| formula | space group | case | method | remark | result |
|---|---|---|---|---|---|
| the reaction Al(hfac)* → Al* + hfac* on Ir(111) | - | hfac: hexafluoroacetylacetonate | rev-vdW-DF2 | this method puts whole depositions too far uphill | reaction energy E_rxn, non-interacting separate adsorbates 1.29 eV |
| Al3Zr | I4/mmm | Zr on Al's site, site of multiplicity 4 and symmetry -4m2, D023 structure | DFT (r2SCAN) | - | defect relaxation volume (128-site supercell) 11.1 Å^3; net atomic charge of antisite Zr from Bader analysis 0.84 e |
| the reaction CHCC* → CH* + C2* on Ru(10-15) | - | - | RPBE//rev-vdW-DF2 | - | E_a from the adsorbed reactant 1.18 eV |
| first intermediate in the aqueous cleavage of the Si-Ge bond of SiH(GeH3)F-GeH3 (a cluster model of SiGe) by F⁻ | - | 3 further explicit waters, etchant at 1 mol/L, associative path; at this point: adduct | ωB97M-V/SMD//B3LYP-D4 | - | WBI(Si–Ge_leaving) 0.94; q_IAO(central Si) 0.88 e; intrinsic atomic orbital (IAO) charge of the departing germanium 0.17 e |
| polar Pca2₁ HfO2 with cation-site fractions of 12.5% Ga and 12.5% Ta | - | fully relaxed, one Hf24Ga4Ta4O64 special quasirandom structure (SQS), single-domain, x_1 along the long axis and x_3 along P, with P referenced to fluorite | DFT-PBEsol | not checked against measurements | elastic constant C11 268 GPa; elastic constant C22 359 GPa; elastic constant C33 374 GPa; elastic constant C23 124 GPa; elastic constant C13 76 GPa; elastic constant C12 97 GPa |
| F adatom on free-standing monolayer GaTe | - | - | hybrid DFT (HSE06) | the same atoms are lower as another defect; such sites, shapes and spins missed their lab check | F height above the top atomic layer in charge state 0 2.20 angstrom; Bader charge of the F atom in charge state 0 -0.76 e; N_↑ − N_↓ (q = -1) 0.0 μB; shortest F–Ga interatomic distance at charge -1 1.86 angstrom; F height above the top atomic layer in charge state -1 1.34 angstrom; Bader charge of the F atom in charge state -1 -0.80 e |
| polar orthorhombic (Pca21) ZrO2 with Si on 3.12% of the cation sites and uncompensated vacancies on 3.12% of the O sites | - | stress-free, one quasi-random Zr31SiO62 cell | r2SCAN+rVV10 | - | cell volume normalized per cation site 33.51 Å^3; mean anion polar displacement (fluorite reference) 0.280 angstrom |
| W (110), bare | - | HfI4 adsorbed on a full inhibitor layer of butylphosphonic acid (bound by BuPO3H2 → PC4H10O3* + ½ H2; 5.4 per nm²), 1.48 nm² supercell | r2SCAN+rVV10 | - | closest Hf···H contact, Hf of the molecule to H of an inhibitor 3.08 angstrom; z-position of the precursor Hf relative to the top heavy atom of the undisturbed layer 2.7 angstrom; sum of the Bader net atomic charges over the adsorbed molecule -0.17 e |